Simulation summary

- N₂O* → N₂* + O* on acac-precovered Mo(110) (2.3 acac/nm²), 1.75 nm² cell, acac: acetylacetonate: RPBE//rev-vdW-DF2 (remark: the layer has a lower arrangement that the search missed; the layer rearranges into a higher form than its reference, and a lower one may exist) transition-state level on the energy profile, with the gas-phase reactant as zero -1.49 eV